When the (11-20) surface plane of TiTa6Nb2 in P-3m1 (film 4.6 angstroms in thickness) is calculated with PBEsol, the surface energy is 2.5 J/m2. When the (010) surface plane of K2Cd3SnP4 in Cm (film 6.4 angstroms in thickness) is calculated with r2SCAN, the surface energy is 0.5 J/m2. When the (001) surface plane of YBiO4 in P2/c (film 10.9 angstroms in thickness) is calculated with r2SCAN, the surface energy is 1.2 J/m2. When the (110) surface plane of Zr2TaRh in P4/mmm (film 9.3 angstroms in thickness) is calculated with r2SCAN, the surface energy is 1.9 J/m2. When the (101) surface plane of LaPd4In2 in I4/mmm (film 13.1 angstroms in thickness) is calculated with HSE06 (remark: doubtful: it includes the strain energy of another functional's geometry), the surface energy is 1.1 J/m2. We ran PET-OMAD-S+D3(BJ) (machine-learned potential) on the (100) surface plane of Cd5S2Se3 in I-4m2 (film 4.2 angstroms in thickness) and found that its surface energy is 0.5 J/m2. When the (100) surface plane of BeZn2Te3 in Imm2 (film 6.3 angstroms in thickness) is calculated with HSE12 (remark: doubtful: it includes the strain energy of another functional's geometry), the surface energy is 0.3 J/m2. We ran PBEsol on the (010) surface plane of InGaAl3Sb5 in Imm2 (film 8.8 angstroms in thickness) and found that its surface energy is 0.6 J/m2. When the (010) surface plane of WSi2C3 in Imm2 (film 4.8 angstroms in thickness) is calculated with HSE06 (remark: doubtful: it includes the strain energy of another functional's geometry), the surface energy is 1.5 J/m2. We ran LDA on the (10-10) surface plane of ScZr2Zn6 in P6/mmm (film 6.4 angstroms in thickness) (remark: doubtful: it includes the strain energy of another functional's geometry) and found that its surface energy is 1.9 J/m2. When the (010) surface plane of Pb3TeO4I2 in Amm2 (film 8.6 angstroms in thickness) is calculated with r2SCAN, the surface energy is 0.5 J/m2. We ran PBEsol on the (11-20) surface plane of CoPt2Ni3 in P3m1 (film 7.9 angstroms in thickness) and found that its surface energy is 2.3 J/m2.